First-principles data

tetragonal CaGaSiZn2(100) surface (I-4m2), d_slab = 6.0 Å / DFT-PBEsol / E_surf: 0.98 J/m2